Q: What does r²SCAN give for ScSnO2 (R-3m, rhombohedral)?
A: The principal component of the electric field gradient at the scandium site is 3.50 ×10²¹ V/m², the EFG asymmetry parameter η at the Sc site is 0.00, the magnitude of e²qQ/h at the Sc site is 18.6 MHz, the position of the highest-frequency peak in the scandium NQR spectrum is 3.99 MHz, the principal component of the electric field gradient at the tin site is 13.7 ×10²¹ V/m² and the EFG asymmetry parameter η at the Sn site is 0.00.

Q: What does HSE give for CsMgPdF5 (Imma, orthorhombic)?
A: The calculated minimum direct band gap is 3.13 eV and the calculated band gap with SOC is 3.11 eV.

Q: What does r²SCAN give for Mn3Ni12Si (P4/mmm, tetragonal)?
A: The net spin moment is 1.08 Bohr magnetons per atom.

Q: What does r2SCAN+rVV10 shifted to the HSE06 gap give for CsRbAgBi (Ama2)?
A: The static refractive index n(0) is 2.75, the electronic part of the relative permittivity (εel) is 7.55, the optical constant n at 589 nm is 4.11, the static electronic birefringence is 0.479, the birefringence (λ = 589 nm) is 1.159 and the direct absorption onset at α = 1 μm⁻¹ is 1.87 eV.

Task: estimate the r²SCAN result for La15Y4Sc (P4/mmm, tetragonal).
Answer: bulk elastic modulus 26 GPa

Q: What does r²SCAN give for Ni5RhPt6 (Immm)?
A: The unsigned on-site spin magnetic moment (Ni, w/ SOC) is 0.93 μB, the unsigned on-site spin magnetic moment (Rh, w/ SOC) is 0.78 μB, the unsigned on-site spin magnetic moment (Pt, w/ SOC) is 0.37 μB and the net spin moment with SOC is 7.17 μB per formula unit.

Task: estimate the r2SCAN+SOC result for AgScF4 (P21/c, monoclinic).
Answer: magnitude of the valence-band spin splitting 0.00 meV, spin-splitting parameter α of the valence band 0.00 eV Å, conduction-band spin splitting 0.00 meV and CB spin-splitting coefficient α 0.00 eV Å

Q: What does r²SCAN give for KNiRhS3 (P21/m)?
A: The mean atomic volume is 20.1 Å³ per atom.